Calculated properties

According to r²SCAN, Mn3Pt (space group P-4m2) (-2.25% biaxial strain in the (001) plane, other dimensions held) has a DOS within ~0.4 eV of EF of 0.652 states/eV per atom and a highest spin magnetic moment among all atomic sites of 3.358 Bohr magnetons. Experimentally, unstrained Mn3Pt (phase not stated) has an ordered moment of 3 μB (for Mn, 77 K, atomically ordered).
According to GGA-PBE, Co2NiPt2CuAl6 (space group Pmm2) has a DOS within ~0.4 eV of EF of 0.373 states/eV per atom.
According to MACE-MPA-0 (machine-learned potential), chalcopyrite beryllium silicon nitride (space group I4̄2d) (uniaxial strain ∥ [001]: +1.6%, transverse dimensions constant) has an E_strained − E_unstrained of 2.618 meV/atom and a uniaxial stress σ (positive in tension) of 6.149 GPa.
According to PET-MAD-S 1.6 (machine-learned potential), Ti₈N₅ (space group P4̄m2) (-1.5% (100) biaxial strain) has a V/N of 11.3 Å^3/atom.